We ran r²SCAN on HSE06 geometries on the As-Ge pair (As_Si–Ge_Si) in low quartz (SiO₂) (charge 0, spin 1/2, about C1 symmetry, nucleus: O with 1 Si at 1.63 Å and 1 As at 1.73 Å, 1.73 Å from the atom with the most spin) (remark: this charge is never the stable one) and found that its ¹⁷O nuclear quadrupole coupling e²Qq/h is -7.59 MHz and its spin density integrated over the atom's Voronoi cell is 0.028 electrons.

When a P dopant on an O site (P_O) in m-HfO₂ (charge +2, spin 1/2, on the O site with 3 Hf at a mean 2.08 Å, about C1 symmetry, nucleus: O with 3 Hf at 2.03 to 2.14 Å, 2.66 Å from the atom with the most spin) is calculated with r²SCAN on HSE06 geometries (remark: this charge is never the stable one), the ¹⁷O nuclear quadrupole coupling e²Qq/h is -0.68 MHz and the spin density integrated over the atom's Voronoi cell is 0.040 electrons.

We ran PBEsol on HSE06 geometries on the Si-H pair (Si_Al–Hᵢ) in corundum (Al₂O₃) (charge +1, spin 1/2, about C1 symmetry, nucleus: O with 1 Si at 1.84 Å, 3 Al at 1.91 to 2.01 Å and 1 H at 2.06 Å, 2.06 Å from the atom with the most spin) (remark: this charge is never the stable one; the sign means little, as η is near 1) and found that its ¹⁷O nuclear quadrupole coupling e²Qq/h is 2.78 MHz.

We ran r²SCAN on HSE06 geometries on C on O's site in monoclinic ZrO2 in P21/c (charge +3, spin 1/2, on the O site with 3 Zr at a mean 2.09 Å, about C1 symmetry, nucleus: O with 4 Zr at 2.14 to 2.32 Å, 2.56 Å from the atom with the most spin) and found that its ¹⁷O nuclear quadrupole coupling e²Qq/h is -0.92 MHz and its spin density integrated over the atom's Voronoi cell is 0.022 electrons.